DFT (r2SCAN) predicts that CuAsO4 [#15] (remark: with most of the surface rearranged) has an elongation of the Wulff shape of 1.18, a flatness of the Wulff polyhedron of 1.24, an area fraction of the dominant facet family in the Wulff shape of 49 %, a surface energy weighted by Wulff facet area fractions of 0.545 J m⁻², a formation energy of a 5 nm nanoparticle of -0.899 eV/atom and a Wulff shape sphericity Ψ of 0.86.